{"formula": "Nb5Si3", "sg": "I4/mcm", "case": "+1% biaxial strain in the (001) plane", "xc": "DFT (PBEsol)", "out-of-plane strain ε⊥ for the (001) orientation [%]": -0.707}